DFT results

Task: estimate the HSE06 on r²SCAN geometries result for one impact of a neutral 25 eV Ar atom on Si(100)(2×1)-H, one H per dimer atom, with Cl substituted for H at 6.8 nm⁻² (impinging normally, impact parameters 1.95 Å (Cl, 1.9 Å above the top) and 1.23 Å (Si, 2.5 Å below the top), slab 0 K, at the peak-force instant for the projectile) (remark: not checked against measurements; one trajectory, not a mean).
Answer: potential energy (relative to the slab at rest and the projectile far away) 14.17 eV

Q: What does PBEsol on r²SCAN geometries give for one impact of a neutral 50 eV Ar atom on β-Si3N4(0001) with 6.0 NH2 and 6.0 NH per nm² and a NH2-for-F exchange density of 4.0 nm⁻² (incident along the normal, aimed at a point 0.1 Å from the highest Si atom, on a line that passes 0.54 Å from H 0.8 Å above the top and 0.95 Å from N at the top, slab at 0 K, at the moment of the greatest force on the projectile) (remark: not checked against measurements; one trajectory, not a mean)?
A: The potential energy (relative to the slab at rest and the projectile far away) is 21.54 eV.

Q: What does RPBE on r²SCAN geometries give for one impact of a neutral 25 eV H atom on clean amorphous InGaZnO4 surface (along the surface normal, aiming point 0.1 Å from the uppermost In atom, trajectory missing O at the top by 1.69 Å and In 1.2 Å below the top by 0.10 Å, 0 K slab, at the instant of maximum force on the projectile) (remark: not checked against measurements; the pseudopotentials make the closest collision's repulsion too high; one trajectory, not a mean; a learned potential made the glass)?
A: The potential energy (relative to the slab at rest and the projectile far away) is 24.79 eV.

Task: estimate the PBEsol on r²SCAN geometries result for one impact of a neutral 25 eV Ar atom on α-quartz SiO2(0001) with 9.7 geminal silanols per nm² (incident along the normal, aimed at a point 0.1 Å from the highest Si atom, on a line that passes 1.36 Å from O at the top and 1.42 Å from O 0.2 Å below the top, slab at 0 K, at the moment of the greatest force on the projectile) (remark: not checked against measurements; one trajectory, not a mean).
Answer: potential energy (relative to the slab at rest and the projectile far away) 10.31 eV